First-principles data

* tetragonal YRhAu2 (I-4m2), neutral Rh on the Au site (site 2 of 2), periodic cell with 32 atoms: HSE06 density of states within about 0.4 eV of the Fermi level 0.347 states/eV per atom
* triclinic Cs4CuNi3As4 (P1): HSE06 density of states within about 0.4 eV of the Fermi level 0.372 states/eV per atom
* Ag5Cu4 (I4/mmm): HSE06 density of states within about 0.4 eV of the Fermi level 0.249 states/eV per atom
* 4Hc-TaSe2 (P63mc), Si substituting for Se (site 2 of 4), 3.12% Si: rVV10 density of states within about 0.4 eV of the Fermi level 0.637 states/eV per atom